First-principles data

Crystal, System, Method, Remark, Ground-state intrinsic atomic orbital (IAO) charge on the oxygen atom [e]
SiO2 on the polar faces of GaN, O atom (bonded to 1 Si at 1.59 Å and 1 Ga at 1.79 Å with an angle of 129°; 3.7 Å from the defect's centre; 0.9 Å into the amorphous SiO2 from the interface at the Ga face (0001) of GaN) at an N vacancy with added F (charge 0; 0.2 Å into the GaN from the interface at the Ga face (0001) of GaN) in a stack, HSE06, one small model of the interface, -0.87
amorphous HfO2/amorphous Al2O3 heterostructure, O atom (bonded to 2 Al at 1.70 to 1.76 Å with an angle of 145°; 4.4 Å from the defect's centre; 5.5 Å into the amorphous Al2O3 from the other interface) at an O vacancy (charge 0; 4.2 Å into the amorphous Al2O3 from the interface) in a stack, HSE06, one small model of the interface, -0.92
amorphous HfO2 on amorphous InGaZn4O7, O atom (bonded to 1 O at 1.29 Å and 1 Ga at 2.13 Å with an angle of 122°; 1.9 Å from the defect's centre; 1.8 Å into the amorphous InGaZn4O7 from the interface) at a Zn vacancy with added H (charge +2; spin moment 1 μB; 2.5 Å into the amorphous InGaZn4O7 from the interface) in a stack, HSE06, one small model of the interface; includes a wider rearrangement of the stack; atoms move off their sites; the passivant doesn't stay bonded at the defect, -0.17
a-Al2O3/β-Ga2O3(-201), O atom (bonded to 3 Ga at 1.83 to 1.93 Å; 5.0 Å from the defect's centre; 5.7 Å into the β-Ga2O3 from the interface) at an O vacancy with added 2 H (charge +2; 2.4 Å into the β-Ga2O3 from the interface) in a stack, HSE06, one small model of the interface; the glass has partly ordered, -0.75